First-principles data

As4S5 (space group P21/m) by a fit to the RPA's screening (on r²SCAN's bands) => screening parameter 1.22 Å⁻¹
α-CoO4S by r2SCAN meta-GGA => magnetic moment per atom 0.00 μB per atom
Br4LiSc (space group P2/m, #10) by r²SCAN+rVV10 => mean atomic volume 26.6 Å³/atom
O9Sr2V3(110) surface (space group Cc, #9) by r2SCAN meta-GGA => specific surface energy 0.77 J/m²
Pt2SrZn4(100) surface (space group P4_2/mnm, #136) by RPBE => adsorption energy of atomic hydrogen at the GGA-RPBE level -0.02 eV
BaO2Zn (space group P3_121, #152), carriers: electrons by full matrix elements in PBEsol, on HSE06's bands => μe from full e–ph matrix elements 65 cm²/Vs
OsTa8 (space group R-3, #148) by r2SCAN meta-GGA => magnetic moment per atom 0.00 μB per atom
HfSe2 (space group Fd-3m, #227) by r2SCAN meta-GGA => crystal density 7.16 g cm⁻³, formation energy with respect to competing phases 12 meV per atom, cohesive energy 5.35 eV atom⁻¹ [experiment: HfSe2 (P-3m1): density 7.46 g/cm³]
Hf5Te4 (space group I4/m) by r²SCAN+rVV10 => elongation of the Wulff shape 1.63, Wulff shape flatness 1, fraction of the Wulff shape covered by the predominant {hkl} family 63 %, Wulff-averaged surface energy 0.919 J/m², 5 nm particle formation energy -0.557 eV atom⁻¹, sphericity Ψ of the equilibrium particle shape 0.87
FeSc17Ir6O36 (space group P1) by HSE06 hybrid DFT => theoretical band gap Eg 2.36 eV
Co5Sc4Ti(001) surface (space group P4/mmm, #123) by r²SCAN+rVV10 => specific surface energy 2.30 J/m²
alpha-AlCaF5 by HSE06 hybrid DFT => theoretical band gap Eg 9.63 eV
AsInTeZn (space group Pmn2_1, #31) by HSE06 hybrid DFT => mean atomic volume 28.8 Å³/atom
orthorhombic N2SiZn (space group Pna2_1, #33), point defect Vac_{N}^{0} by r2SCAN meta-GGA => total magnetic moment change ΔM upon vacancy formation 1 Bohr magnetons
Nb5Sb4 (space group I4/m, #87) by r²SCAN+rVV10 => theoretical band gap Eg 0.00 eV [experiment: band gap 0 eV (a metal, no gap)]
zircon LuO4V by an optimally tuned hybrid (PBE-based, with a spin-orbit correction) => offset of the lowest direct gap above the band gap, calculated with the optimally tuned hybrid 0.00 eV
BaBr2O6(001) surface (space group C2/c, #15) by HSE06, as a correction to r²SCAN (remark: about 0.9 eV less on a face of like energy) => HSE06 electron affinity 2.41 eV, ionization energy of the lowest-energy surface (HSE06) 8.59 eV
AgInGeSe4 (space group I-4) by HSE06 hybrid DFT => theoretical band gap Eg 1.88 eV [experiment: AgInGeSe4 (tetragonal): band gap 1.58 eV]
BeNi15Si24 (space group P3m1, #156) by r2SCAN meta-GGA => E_f -0.35 eV atom⁻¹
Mg2N3V (space group Cmc2_1, #36) by r2SCAN meta-GGA => energy separation to the next conduction band at the CBM 0.19 eV, smallest energy separation to the next band among states near the valence band maximum 0.00 eV, minimum eigenvalue of the hole effective-mass tensor 0.79 mₑ, mh* along the heaviest direction 4.14 mₑ, splitting between the spin-up and spin-down valence band maxima 0.00 eV, splitting between the top two valence bands at the VBM 0.03 eV
LiO8Ta3 (space group P2, #3) by HSE06 hybrid DFT => theoretical smallest valence-to-conduction band separation at the same k-point 4.82 eV
In2SeSi (space group I-42d, #122), elements: metals by r²SCAN+rVV10 => lowest energy change on exchanging the positions of two dissimilar atoms 1.35 eV
DyLaO3(001) surface (space group Pnma, #62) by r2SCAN meta-GGA => specific surface energy 1.23 J/m²
AgInS4Zn2(102) surface (space group I-4, #82) by r²SCAN+rVV10 => specific surface energy 0.63 J/m²
LiZnBO3 (space group Cc) by r2SCAN meta-GGA => electron density-of-states effective mass 0.54 mₑ, density of states effective mass of holes mdh 6.75 mₑ, minimum interband spacing to the next-higher band over near-edge electron states 2.91 eV, lightest principal electron mass 0.49 mₑ, maximum directional electron effective mass 0.59 mₑ, magnitude of the exchange splitting of the conduction band edge 0.00 eV
Ag2CdGeTe4 (space group I-4, #82) by HSE06 hybrid DFT => theoretical smallest valence-to-conduction band separation at the same k-point 0.81 eV, theoretical electronic band gap Eg with SOC included 0.56 eV
stannite CdCu2SnTe4(001) surface by RPBE (remark: relaxed again to a volume 9% larger than its try's) => adsorption energy of atomic hydrogen at the GGA-RPBE level 1.02 eV, E_ads of OH (RPBE) 1.28 eV, ΔE_H* − ΔE_OH* from RPBE -0.26 eV
Ga24Si5CO48 (space group P2/m) by r²SCANh => mean atomic volume 10.4 Å³/atom
Sb2Se2S (space group R-3m) by r²SCAN+rVV10 => magnetic moment per atom 0.00 μB per atom
kutnohorite C2CaMnO6 by r²SCAN+rVV10 => crystal density 3.24 g cm⁻³, formation energy with respect to competing phases 4 meV per atom, cohesive energy 5.95 eV atom⁻¹ [experiment: density 3.12 g/cm³ (kutnohorite)]
GeSb2S4 (space group R3m) by vdW-DF-cx => mean atomic volume 22.6 Å³/atom
orthorhombic BeN2Si (space group Pna2_1, #33) by r2SCAN meta-GGA => crystal density 3.24 g cm⁻³, formation energy with respect to competing phases -143 meV per atom, cohesive energy 5.91 eV atom⁻¹ [experiment: density 3.24 g/cm³ (298 K, X-ray)]